HSE06 under pressure (with r²SCAN's cells and pressures) gives Br₂CsCu in Cmcm a HSE06 band gap volume deformation potential of -2.45 eV and a derivative of the minimum direct HSE06 bandgap with respect to ln V of -2.45 eV.
HSE06 under pressure (with r²SCAN+rVV10's cells and pressures) gives AgCl₆Rb₂Sb in Fm3̄m a HSE06 band gap volume deformation potential of 2.69 eV and a derivative of the minimum direct HSE06 bandgap with respect to ln V of 0.80 eV.
HSE06, on r²SCAN's cells gives Cs34Sr7S24 in P1 a HSE06 band gap volume deformation potential of -1.98 eV and a HSE06 band gap pressure coefficient of 121 meV per GPa.
HSE06 under pressure (with r²SCAN's cells and pressures) gives Te3O8 in C2 a HSE06 band gap volume deformation potential of -7.45 eV and a derivative of the minimum direct HSE06 bandgap with respect to ln V of -6.15 eV.
HSE06 under pressure (with r²SCAN+rVV10's cells and pressures) gives AgCl₆InRb₂ double perovskite a HSE06 band gap volume deformation potential of 1.24 eV and a derivative of the minimum direct HSE06 bandgap with respect to ln V of 1.24 eV.
HSE06 under pressure (with r²SCAN+rVV10's cells and pressures) gives TlCdI3 in R3c a HSE06 band gap volume deformation potential of -2.75 eV and a derivative of the minimum direct HSE06 bandgap with respect to ln V of -2.41 eV.
HSE06 under pressure (with r²SCAN's cells and pressures) gives Ag₃As₂KNa₂ in R3̄m a HSE06 band gap volume deformation potential of 2.21 eV and a derivative of the minimum direct HSE06 bandgap with respect to ln V of 2.66 eV.
HSE06 under pressure (with r²SCAN's cells and pressures) gives AuF₄Hg in P1̄ a HSE06 band gap volume deformation potential of 2.31 eV and a derivative of the minimum direct HSE06 bandgap with respect to ln V of 1.95 eV.
HSE06, on r²SCAN's cells gives Au₃LiNa₄O₄ in Pmn2₁ a HSE06 band gap volume deformation potential of 2.81 eV and a HSE06 gap pressure coefficient ∂Eg/∂p of -57.6 meV per GPa.
HSE06 under pressure (with r²SCAN's cells and pressures) predicts that BaCsP in P4/nmm has a HSE06 band gap volume deformation potential of -4.03 eV and a derivative of the minimum direct HSE06 bandgap with respect to ln V of -3.57 eV.
HSE06 under pressure (with r²SCAN+rVV10's cells and pressures) gives Cs₂MgSiTe₄ in I4̄2m a HSE06 band gap volume deformation potential of 2.34 eV and a derivative of the minimum direct HSE06 bandgap with respect to ln V of 0.74 eV.
HSE06 under pressure (with r²SCAN+rVV10's cells and pressures) predicts that KRbSe in Pnma has a HSE06 band gap volume deformation potential of -3.73 eV and a derivative of the minimum direct HSE06 bandgap with respect to ln V of -3.73 eV.